DFT results

Within HSE06+rVV10 on r2SCAN+rVV10 geometries, single Zr atom on freestanding graphene with a divacancy reconstructed into three pentagons and three heptagons (remark: the same calculation in r2SCAN+rVV10 missed its lab check) is found to have an energy relative to the free atom (at the transition state for passing through) of -0.22 eV and an energy relative to an adatom on the pristine sheet (at the transition state for passing through) of 1.79 eV.
the reaction Zr(C2H5)CpCl2* → ZrCpCl2* + C2H5* on Al-terminated D023-ZrAl3(110) was studied in rev-vdW-DF2, where its Zr-C distance in the transition state (breaking bond) equals 3.30 Å, its magnitude of the transition state's imaginary frequency (rigid slab) equals 47 cm-1, its net Bader charge on the adsorbate in the transition state equals -1.15 e and its zero-point correction to the forward barrier equals -0.01 eV.
A surface Ti atom (bonded to 5 N, and to Cl of the adsorbate; 0.1 Å below the adsorbate-free surface's top heavy atom; one of 2 alike) beside the adsorbed product of the step BCl3 → BCl2* + Cl* on clean TiN(100) surface (coverage 0.86 × 10¹⁴ cm⁻²) was studied in r2SCAN ΔSCF on r2SCAN+rVV10 geometries (remark: its lab check passed, but had no case like this; its calibration, in a metal, may not carry over; the product may have lower forms), where its core-level Ti 2p3/2 binding energy (from the Fermi level, calibrated to one measured line) equals 454.81 eV.
Within r2SCAN with half a core hole, an O atom (neighbours Ga at 1.85 Å (which has 4 O), Zn at 1.97 Å (4 O), Ga at 2.09 Å (5 O), In at 2.21 Å (5 O)) in amorphous In-Ga-Zn oxide (In:Ga:Zn = 1:4:1) (defect-free, quenched sample 5, 1 eV broadening, energy scale calibrated to ZnO's measured peak) (remark: such values missed their lab check; a learned potential made the glass) is found to have an onset of the O K-edge absorption (where the cross-section reaches 0.25 Mb) of 532.68 eV, a centroid of the O K-edge absorption (over 528 to 548 eV) of 539.14 eV, a peak energy of the O K-edge absorption (1st of 2 peaks) of 535.2 eV and a peak energy of the O K-edge absorption (2nd of 2 peaks) of 540.1 eV.
Within r2SCAN meta-GGA, an O vacancy (V_O) in bromellite (BeO) (spin magnetic moments of 1 and 0 μB in charge states -3 and -4, respectively, metastable in charge state -3) (remark: one charge is never the lowest (negative U); the same atoms are lower as another defect; an unsure charge correction; such values missed their lab check) is found to have a relaxation energy (charge -3, from the geometry of charge -4) of 1.90 eV and a relaxation energy (charge -4, from the geometry of charge -3) of 1.37 eV.
Within DD-r2SCAN, the Mg–Si complex (Mg_Si–Si_N) in β-Si3N4 (minimum-energy configuration at every charge state) (remark: not checked against measurements) is found to have a relaxation volume (charge +1, Fermi level at the valence band top) of 2.5 Å³, a relaxation volume (charge +1, Fermi level at the conduction band bottom) of 4.8 Å³, a slope of the formation energy with tensile biaxial strain in the (001) plane (charge +1, Fermi level at the valence band top) of -198 meV/%, a slope of the formation energy with tensile strain under uniaxial stress along [100] (charge +1, Fermi level at the valence band top, minimum over orientations) of -115 meV/% and a slope of the formation energy with tensile strain under uniaxial stress along [100] (charge +1, Fermi level at the valence band top, maximum over orientations) of 2 meV/%.
Within HISS, O vacancy with added N near the amorphous SiO2/amorphous InGaZnO4 interface (at a depth of 5.6 Å in amorphous SiO2 from interface 1) (remark: one site in one model; a metastable level in HSE06; the passivant doesn't stay bonded at the defect; includes a wider rearrangement of the stack; an unsure charge correction; the same calculation in HSE06 missed its lab check) is found to have a transition level above valence band of amorphous InGaZnO4 (+4/+3) of 0.59 eV.
interstitially incorporated In in amorphous Ru46W28N26 (starting positions at the largest voids, after relaxation, mean over sites) was studied in r2SCAN meta-GGA (remark: this method missed its lab check; a learned potential made the glass; other atoms move most in some hops; single hops understate the barrier to diffusion), where its barrier of the easiest single hop equals 2.19 eV.
the gas-phase ligand-exchange reaction Co(CH2CHCH2)(CO)3 + SiH(CH3)3 → CoH(CO)3 + Si(CH2CHCH2)(CH3)3 was studied in PBE0-D3(BJ)//ωB97X-D3(BJ) (remark: not checked against measurements), where its activation enthalpy at 298 K (from separated reactants, singlet path) equals 129.6 kJ/mol.
Within HSE06-D3(BJ) on r2SCAN+rVV10 geometries, single-layer SnSe2 capped with an oppositely oriented CdCl2 monolayer in the AbC BaC arrangement (site order bottom to top, uppercase = anion, coherently strained layers) (remark: not checked against measurements) is found to have an electrostatic potential step (vacuum above minus below) of 68.0 mV.
Within r2SCAN meta-GGA, polar orthorhombic (Pca21) ZrO2 with C on 3.12% of the anion sites and compensating vacancies on 3.12% of the O sites (stress-free, Zr32C2O60 cell) (remark: not checked against measurements) is found to have a lattice constant a of 5.260 Å, a lattice constant b of 5.098 Å and a lattice constant c of 5.119 Å.
The etch step CH3Cl(g) → CH3 (on 1 Al) + Cl (on 1 Al and 2 Ni) (CH3Cl breaking its C-Cl bond) on clean NiAl(110) surface (0.92 nm² surface cell) was studied in RPBE//r2SCAN+rVV10 (remark: not checked against measurements), where its activation barrier (from the adsorbed state) equals 0.95 eV, its transition-state energy (relative to the separated reactants) equals 1.07 eV, its reverse barrier equals 1.29 eV and its overall barrier (largest rise from any state to a later one) equals 1.07 eV.
A Zn atom (bonded to 4 O; 2.88 Å from the defect) at interstitial H (charge +1; as a hydroxyl; nearest metals In at 2.7 Å, In at 2.8 Å, Zn at 2.9 Å, Zn at 2.9 Å and Ga at 3.1 Å) in amorphous In-Ga-Zn oxide (In:Ga:Zn = 1:1:2) was studied in r2SCAN meta-GGA (remark: not checked against measurements; a learned potential made the glass; without the cell's charged background, about 0.2 eV higher per unit of positive charge; with the core hole its sign may differ), where its initial-state Zn 1s binding-energy shift (relative to its element's mean in the defect-free film) equals 0.40 eV and its initial-state Zn 1s binding-energy shift (relative to the same atom without the defect) equals 0.01 eV.
An O atom (of a hydroxyl; neighbours In at 2.22 Å (which has 5 O), Ga at 2.22 Å (6 O), In at 2.43 Å (6 O); H at 0.971 Å; 0.97 Å from the defect) at interstitial H (charge +1; as a hydroxyl; nearest metals In at 2.6 Å, Ga at 2.6 Å, In at 2.7 Å, In at 2.8 Å and In at 3.5 Å) in amorphous indium gallium oxide with an atomic In:Ga ratio of 2:1 was studied in r2SCAN with half a core hole (remark: such values missed their lab check; a learned potential made the glass), where its shift of the onset of the O K-edge absorption (relative to the same atom without the defect) equals 1.98 eV and its shift of the centroid of the O K-edge absorption (relative to the same atom without the defect) equals 1.07 eV.
A vacancy of O next to a vacancy of O in alpha-quartz SiO2 in P3221 (net spin 0 μB at charge +2 and 1 μB at charge +1) was studied in r2SCAN meta-GGA (remark: one charge is never the lowest (negative U); an unsure charge correction), where its mass-weighted displacement ΔQ between the charge states (+2/+1) equals 3.27 amu^½ Å and its largest displacement of an atom between the charge states (+2/+1) equals 0.54 Å.
Within r2SCAN+rVV10, the band of the Mo-F stretch of F bonded to Mo (mixed with the Al-O stretch of OH bonded to two Al; one mode per cell) at the reacting site before the step O-H* + (O)2MoF4* → (O)3MoF3* + HF (earlier: MoF6 binds at O-H and loses F as HF, then the grafted group loses F as HF to another O-H) on hydroxylated (0001) surface of α-Al2O3 at a bridging OH coverage of 15.3 nm⁻² (cell area 1.4 nm²) (remark: such values missed their lab check in r2SCAN+rVV10; less sure, as it couples to atoms that were held) is found to have a harmonic wavenumber of 581 cm-1.